Simulation summary

diamond cubic Si (space group Fd-3m), Bi on Si's site next to Sb on Si's site, net spin 0 μB at charge +2 and 1 μB at charge +1; DD-r2SCAN (remark: the pair isn't bound at some charges; such values missed their lab check); luminescence band width at 0 K for capture of an electron by the defect with charge +2: 0.05 eV; photoluminescence linewidth at 0 K for recombination of a valence-band hole with the defect in charge state +1: 0.06 eV
3C-SiC (space group F-43m), Ag on Si's site, net spin 2 μB at charge +1 and 3 μB at charge 0; r²SCAN (remark: such values missed their lab check); luminescence band width at 0 K for capture of an electron by the defect with charge +1: 0.29 eV
monoclinic ZrO₂ (space group #14), Ir incorporated on the Zr sublattice, total magnetization (μB): 1 for q = 0, 0 for q = -1; r²SCAN (remark: the host also self-traps holes; such values missed their lab check); photoluminescence linewidth at 0 K for recombination of a valence-band hole with the defect in charge state -1: 0.47 eV
wurtzite AlN (space group P63mc), Zn on Al's site next to a vacancy of Al, net spin 2 μB at charge -2 and 1 μB at charge -3, in a metastable form at charge -3; HISS (remark: the pair isn't bound at some charges; such values missed their lab check); luminescence band width at 0 K for capture of an electron by the defect with charge -2: 0.61 eV; photoluminescence linewidth at 0 K for recombination of a valence-band hole with the defect in charge state -3: 0.59 eV